## clean Si(001)-2×1, strained by −3.0% in its plane, reaction AsH3(g) → AsH2* + H* (dissociative adsorption) at the two atoms of one dimer (bare Si and bare Si), 2.22 nm² cell
transition-state theory on r²SCAN+rVV10 results
remark: this method missed its lab check on barriers
log₁₀ of the first-order rate constant for reaction from the adsorbed state, in s⁻¹, at 1000 °C: 10.4

## α-cristobalite SiO2(101) with 4.9 Q3 silanols (single Si-OH) per nm², reaction O-BCl2* + H2O → O-BCl(OH)* + HCl (co-reactant's ligand exchange; following O-H* + BCl3 → O-BCl2* + HCl; the grafted B is bonded to one O of the surface), 1.63 nm² cell
transition-state theory on ωB97M-V//r²SCAN+rVV10 results
remark: r2SCAN+rVV10 missed its lab check on barriers
log₁₀ of the first-order rate constant for reaction from the adsorbed state, in s⁻¹, at 400 °C: 8.8

## otherwise clean GaN(11-20), reaction H* + H* → H2(g) (recombinative desorption) at two bonded surface atoms (Ga-H and N-H), 1.14 nm² cell
transition-state theory on r²SCAN+rVV10 results
remark: this method missed its lab check on barriers
log10 of the rate constant in s⁻¹ at 700 °C: 2.9
log10 of the rate constant in s⁻¹ at 900 °C: 4.7
log10 of the rate constant in s⁻¹ at 1100 °C: 5.9

## otherwise hydrogen-covered silicon (111) surface, reaction CH3* + H* → CH4(g) (recombinative desorption) at two neighbouring top atoms (Ge-CH3 and Ge-H), 1.15 nm² cell
transition-state theory on r²SCAN+rVV10 results
remark: this method missed its lab check on barriers; a state with two lone dangling bonds may have a lower, spin-polarized form
log10 of the rate constant in s⁻¹ at 400 °C: -5.6
log10 of the rate constant in s⁻¹ at 600 °C: -1.3
log10 of the rate constant in s⁻¹ at 800 °C: 1.5
log10 of the rate constant in s⁻¹ at 1000 °C: 3.3

## β-Si3N4(0001) with 6.0 OH and 6.0 NH per nm², etch step (*N)2(*NH)Si(OH) + HF(g) + HF(g) → (*N)2SiF(OH)···*NH2 + HF(g) (HF adding across the Si-N back bond (to *NH), with a second HF as the proton's relay), 1.50 nm² cell
transition-state theory on HSE06-D3(BJ)//r²SCAN+rVV10 results
remark: r2SCAN+rVV10 missed its lab check on barriers; a higher saddle may lie on the way; the products lie above the transition state; the surface is metastable, as it has a lower form
base-10 logarithm of the first-order rate constant in s⁻¹ for reaction of the adsorbed reactant at 25 °C: -5.4
base-10 logarithm of the first-order rate constant in s⁻¹ for reaction of the adsorbed reactant at 250 °C: 2.0
base-10 logarithm of the first-order rate constant in s⁻¹ for reaction of the adsorbed reactant at 600 °C: 5.9

## Cu(100) with 3.9 Br per nm² on its terrace, etch step *CuBr + *Br → CuBr2(g) (the Cu is an adatom, and takes Br from the terrace), 1.01 nm² cell
transition-state theory on r²SCAN+rVV10 results
remark: not checked against measurements; the products lie above the transition state
log10 of the rate constant for crossing the barrier (in s⁻¹) at 25 °C: 11.5
log10 of the rate constant for crossing the barrier (in s⁻¹) at 250 °C: 11.8
log10 of the rate constant for crossing the barrier (in s⁻¹) at 600 °C: 11.9